Calculated properties

TiBr4 adsorbed on Al-terminated γ-TiAl(110) precovered with 3.7 CH3CH(CH2)CH3 per nm² (in-plane cell area 1.37 nm²) was studied in r2SCAN+rVV10//rev-vdW-DF2 (remark: the same calculation in rev-vdW-DF2 missed its lab check on clean surfaces; the surface itself rearranges; the energy of spin polarization is rev-vdW-DF2's; the program warned about an electronic state; an adsorbed state may be short-lived; may include a further rebuilding of the surface; the slab's lower magnetic state isn't used), where its adsorption energy (negative if bound) equals -0.43 eV.
Within r2SCAN+rVV10 on rescaled r2SCAN geometries, F trapped at a vacancy of N in VN (space group P-6m2) (F next to 6 V and 8 N, including the vacancy's formation, F taken from HF with release of H2, removed N referred to the pure element) (remark: not checked against measurements) is found to have a solution energy (without zero-point energy) of 3.06 eV and a solution energy (with zero-point energy from r2SCAN) of 3.02 eV.
Within r2SCAN on PBEsol geometries, amorphous Co65Ti35 (melt-quenched, begun with parallel moments) (remark: this functional tends to overestimate metals' moments; a learned potential made the glass) is found to have a density of states at the Fermi level of 0.86 states/(eV atom).
Ir(hfac)(CO)<sub>2</sub> + H<sub>2</sub>O → IrH(hfac)(OH)(CO)<sub>2</sub> (gas phase, oxidative addition) (hfac: hexafluoroacetylacetonate) was studied in ωB97X-D3(BJ), where its reaction entropy at 298 K and 1 bar equals -147.0 J/(mol K) and its zero-point contribution to the reaction enthalpy equals 4.7 kJ/mol.
Si on Hf's site next to Ti on Hf's site in HfSiO4 (space group I41/amd) (charge -1, spin 1/2, about Cs symmetry, nucleus: O with 1 Si at 1.63 Å, 1 Ti at 2.11 Å and 1 Hf at 2.23 Å, 2.11 Å from the atom with the most spin, mean of 2 alike) was studied in DD-PBE0 on HSE06 geometries, where its isotropic ¹⁷O hyperfine coupling a equals 4.06 MHz, its axial ¹⁷O hyperfine coupling b (A∥ = a + 2b) equals -0.40 MHz, its quadrupole coupling eQVzz/h of ¹⁷O equals -3.20 MHz and its net spin on the atom (in its Voronoi cell) equals 0.000 electrons.
Within r2SCAN meta-GGA, an O atom (bonded to 1 In and 2 Ga; 2.64 Å from the defect) at interstitial H (charge -1; as H on metal; nearest metals Ga at 1.7 Å, Ga at 1.9 Å, In at 3.3 Å, Ga at 3.4 Å and Ga at 3.4 Å) in amorphous In-Ga oxide (In:Ga = 1:2) (remark: such values missed their lab check; a learned potential made the glass; usually not the lowest form at this charge) is found to have a quadrupole coupling C_Q of ¹⁷O of 4.99 MHz and a field-gradient asymmetry η of 0.47.
OH⁻-induced Si–O scission of Si(OSiH<sub>3</sub>)<sub>2</sub>(NH<sub>2</sub>)-OSiH<sub>3</sub> (SiON cluster model) in water (3 additional explicit water molecules, 1 M etchant, associative mechanism) was studied in PBE0-D3(BJ)/SMD//B3LYP-D4 (remark: this method missed its lab check; probably overstates the barrier, as another protonated group would leave first), where its Gibbs energy barrier at 25 °C (largest rise from the reactants or any minimum reached first, even off the path) equals 51.7 kJ/mol.
Within r2SCAN meta-GGA, an O atom (bonded to 2 In, 1 Ga and 1 Zn; 3.34 Å from the defect) at an O vacancy (charge +2; the missing O was bonded to 1 In, 2 Ga and 1 Zn; nearest metals In at 2.0 Å, Ga at 2.0 Å, Zn at 2.2 Å, Ga at 2.4 Å and Ga at 3.4 Å) in amorphous In-Ga-Zn oxide (In:Ga:Zn = 2:3:1) (remark: not checked against measurements; a learned potential made the glass; includes a lasting rearrangement of the glass; without the cell's charged background, about 0.2 eV higher per unit of positive charge; with the core hole its sign may differ) is found to have an initial-state O 1s binding-energy shift (relative to its element's mean in the defect-free film) of -0.54 eV and an initial-state O 1s binding-energy shift (relative to the same atom without the defect) of -0.38 eV.
A substitutional Ni impurity at the La site in A-La<sub>2</sub>O<sub>3</sub> (charge -1, spin 1, about C3v symmetry, nucleus: Ni with 4 O at 2.00 to 2.03 Å, part of the defect and with the most spin) was studied in HSE06 hybrid DFT, where its net spin on the atom (in its Voronoi cell) equals 1.784 electrons, its net s spin on the atom (in its PAW sphere) equals 0.008 electrons, its net p spin on the atom (in its PAW sphere) equals 0.014 electrons and its net d spin on the atom (in its PAW sphere) equals 1.700 electrons.
interstitial H in amorphous Sn-Zn oxide (Sn:Zn = 1:1) (mean over sites) was studied in r2SCAN + transition-state theory (remark: a learned potential made the glass; not checked against measurements), where its log10 of the lowest-barrier hop's rate per second (charge +1, the proton moves to another O, at 100 °C) equals 5.7, its log10 of the lowest-barrier hop's rate per second (charge +1, the proton moves to another O, at 250 °C) equals 7.8 and its log10 of the lowest-barrier hop's rate per second (charge +1, the proton moves to another O, at 400 °C) equals 9.0.
the product complex of the gas-phase ligand exchange IrCl3 + Al(C2H5)3 → Ir(C2H5)Cl2 + Al(C2H5)2Cl (triplet) was studied in PW6B95-D3(BJ)//ωB97X-D3(BJ) (remark: not checked against measurements; strong spin-orbit coupling is left out), where its enthalpy at 298 K relative to the separated reactants equals -294.4 kJ/mol.
H interstitial in amorphous InGaZnO<sub>4</sub> (cooling rate 270 K/ps) (168-atom supercell, sample 4) was studied in r2SCAN + transition-state theory (remark: a learned potential made the glass; the activation energy is too high, to judge by measurements), where its log10 of the defect's diffusivity in cm²/s (at 100 °C, Fermi level at the conduction band minimum, with trapping at charge -1) equals -19.3 and its log10 of the defect's diffusivity in cm²/s (at 200 °C, Fermi level at the conduction band minimum, with trapping at charge -1) equals -15.7.
The Sc-N pair (Sc<sub>Hf</sub>–N<sub>O</sub>) in monoclinic HfO<sub>2</sub> (charge -1, spin 1/2, on the O site with 4 Hf at a mean 2.20 Å, about C1 symmetry, nucleus: O with 2 Hf at 2.04 to 2.10 Å and 1 Sc at 2.07 Å, 2.63 Å from the atom with the most spin, mean of 2 alike) was studied in DD-PBE0 on HSE06 geometries (remark: this charge is never the stable one; the sign means little, as η is near 1), where its quadrupole coupling eQVzz/h of ¹⁷O equals -0.93 MHz.
Within r2SCAN+rVV10 on rev-vdW-DF2 geometries, an ordered monolayer of the carboxylic acid C7H6O2 (R-COOH → RCOO* + H*, R = phenyl, H* on a surface anion) on clean rutile TiO<sub>2</sub>(110) (2.61 molecules/nm², 1 per cell) (remark: not checked against measurements; sensitive to the slab's thickness) is found to have a reaction energy per molecule (from the uncoated surface and the gas, negative if favourable) of -2.20 eV.
Within PBEsol on rescaled r2SCAN geometries, a free-standing (111) slab, 1.78 nm thick, of OsSi (space group Pm-3m) (conduction along [10-1] at 300 K, 21 layers of atoms, each face ending in silicon) (remark: not checked against measurements) is found to have a ballistic conductance per width of 11.2 G₀/nm, a ballistic conductance per cross-sectional area of 0.488 ×10¹⁵ S/m², a ratio to the bulk's ballistic conductance per area of 1.04 and a ratio to the bulk's conductivity (at the same constant relaxation time) of 0.701.
Within transition-state theory with Eckart tunneling on ωB97M-V//ωB97X-D3(BJ), the gas-phase conversion of the N,N'-dimethylacetamidinate complex Rh(Me-amd)(CO)<sub>2</sub> to RhH(Me-amd)(GeH<sub>3</sub>)(CO)<sub>2</sub> by oxidative addition of GeH<sub>4</sub> (Me-amd: N,N'-dimethylacetamidinate) (remark: this method missed its lab check on rates; may be far slower at low pressure) is found to have a log10 of the reaction probability per collision (100 °C, high-pressure limit) of -10.1, a log10 of the reaction probability per collision (200 °C, high-pressure limit) of -8.9, a log10 of the reaction probability per collision (300 °C, high-pressure limit) of -8.1 and a log10 of the reaction probability per collision (400 °C, high-pressure limit) of -7.5.